Calculated properties

Formula; Space group; Theory; Formation energy [eV per atom]; experiment
HfMoSe4; Pm; r2SCAN+rVV10; -0.94; -
Sn2AsP; R3m; rev-vdW-DF2; 0.01; -
SrZnSnSe4; I222; r2SCAN meta-GGA; -1.08; -
Li4TaAs3; Ibca; r2SCAN meta-GGA; -0.67; -
Au3InSb2; P-62m; r2SCAN+rVV10; -0.09; -
Nb5GaB2; I4/mcm; r2SCAN meta-GGA; -0.57; -
PbS; P63/mmc; HSE06 hybrid DFT; -0.50; PbS (Fm-3m): formation enthalpy = -23.5 kcal/mol, or -0.51 eV/atom (298 K)
Tl2MnVCl6; Fm-3m; r2SCAN+rVV10; -1.52; -